First-principles data

At the PW91 level, HfZrN2 (space group C2/m) shows a D(E) averaged from about 0.2 eV below to about 0.2 eV above E_F of 0.306 states/eV per atom.

At the r2SCAN level, PdPtGe2 (space group #26) shows a D(E) averaged from about 0.2 eV below to about 0.2 eV above E_F of 0.229 states/eV per atom.

At the PBE level, the RuTiO4(010) surface (space group #65) (slab thickness = 13.3 Å) shows a D(E) averaged from about 0.2 eV below to about 0.2 eV above E_F of 0.500 states/eV per atom, a spin polarization around the Fermi energy of -20.65 % and a maximum spin magnetic moment on a single atom of 0.934 Bohr magnetons.

At the PBE level, the Zr5HfN6(100) surface (space group #12) (slab thickness = 6.9 Å) (remark: doubtful: the k-mesh, or the interpolation on it, may be too coarse) shows a D(E) averaged from about 0.2 eV below to about 0.2 eV above E_F of 0.329 states/eV per atom.

At the PBEsol level, the α-Pt2Si(100) surface (slab thickness = 5.9 Å) (remark: doubtful) shows a D(E) averaged from about 0.2 eV below to about 0.2 eV above E_F of 0.379 states/eV per atom.

According to PBE, the (110) surface of RuCoAl2 (space group P4/mmm) (4.1 Å film) has a D(E) averaged from about 0.2 eV below to about 0.2 eV above E_F of 1.427 states/eV per atom.

According to PBE, the NbZrCN(110) surface (space group #123) (slab thickness = 9.1 Å) has a D(E) averaged from about 0.2 eV below to about 0.2 eV above E_F of 0.405 states/eV per atom.

At the PBE level, ordered InP0.5Sb0.5 (space group #166) shows a D(E) averaged from about 0.2 eV below to about 0.2 eV above E_F of 0.489 states/eV per atom and a mean Fermi speed of 7.848 10⁵ m/s.

According to r2SCAN, the Al4CuRh(100) surface (space group #97) (slab thickness = 9.1 Å) (remark: doubtful) has a D(E) averaged from about 0.2 eV below to about 0.2 eV above E_F of 0.375 states/eV per atom.

At the PBEsol level, the WC-type TaC(11-20) surface (slab thickness = 9.1 Å) shows a D(E) averaged from about 0.2 eV below to about 0.2 eV above E_F of 0.551 states/eV per atom.

At the PW91 level, the BiInNi2(100) surface (space group #31) (slab thickness = 6.0 Å) shows a D(E) averaged from about 0.2 eV below to about 0.2 eV above E_F of 0.696 states/eV per atom.

According to PBE, the ordered TiGe0.5Si1.5(100) surface (space group #5) (slab thickness = 4.2 Å) has a D(E) averaged from about 0.2 eV below to about 0.2 eV above E_F of 0.608 states/eV per atom.

At the rev-vdW-DF2 level, the (11-20) surface of PtCoO2 (space group R-3m) (8.6 Å film) shows a D(E) averaged from about 0.2 eV below to about 0.2 eV above E_F of 0.548 states/eV per atom.

At the PBE level, the (001) surface of In (space group I4/mmm) (11.6 Å film) shows a D(E) averaged from about 0.2 eV below to about 0.2 eV above E_F of 0.586 states/eV per atom.

At the PBE level, the HfN(11-20) surface (space group #186) (slab thickness = 6.9 Å) shows a D(E) averaged from about 0.2 eV below to about 0.2 eV above E_F of 0.429 states/eV per atom.

At the PW91 level, the SnSb(100) surface (space group #123) (slab thickness = 12.4 Å) shows a D(E) averaged from about 0.2 eV below to about 0.2 eV above E_F of 0.659 states/eV per atom.

According to PBE, the (10-10) surface of anti-CdI2-type Ti2O (space group P-3m1) (15.3 Å film) has a D(E) averaged from about 0.2 eV below to about 0.2 eV above E_F of 0.927 states/eV per atom.

According to PBE, the CSi2(100) surface (space group #44) (slab thickness = 4.8 Å) has a D(E) averaged from about 0.2 eV below to about 0.2 eV above E_F of 0.527 states/eV per atom.

At the PBE level, the (100) surface of FeCoB2 (space group Pmn21) (4.5 Å film) shows a D(E) averaged from about 0.2 eV below to about 0.2 eV above E_F of 0.644 states/eV per atom, a spin polarization around the Fermi energy of -32.54 % and a maximum spin magnetic moment on a single atom of 1.804 Bohr magnetons.

According to r2SCAN+rVV10, ordered Hf0.5Ti0.5N (space group #123) has a D(E) averaged from about 0.2 eV below to about 0.2 eV above E_F of 0.396 states/eV per atom and a mean Fermi speed of 7.636 10⁵ m/s.

According to PBE, fluorite-type CoSi2 (space group Fm-3m) has a D(E) averaged from about 0.2 eV below to about 0.2 eV above E_F of 0.347 states/eV per atom and a mean Fermi speed of 7.361 10⁵ m/s.

At the PBE level, the (001) surface of Hf2ZrC3 (space group Immm) (19.8 Å film) shows a D(E) averaged from about 0.2 eV below to about 0.2 eV above E_F of 0.268 states/eV per atom.

According to LDA, TaHf2C3 (space group #71) has a D(E) averaged from about 0.2 eV below to about 0.2 eV above E_F of 0.236 states/eV per atom.

At the r2SCAN level, the ordered Zr0.5Ti0.5Si2(010) surface (space group #38) (slab thickness = 7.2 Å) shows a D(E) averaged from about 0.2 eV below to about 0.2 eV above E_F of 0.639 states/eV per atom.